First-principles data

MACE-MPA-0 (machine-learned potential) run on SnGeTi2O8 (Pmmm) (remark: doubtful: the cell and its end members may not have kept one structure) finished: energy of mixing from GeTiO4 and SnTiO4 in the Pmmm structure = 13.00 meV/atom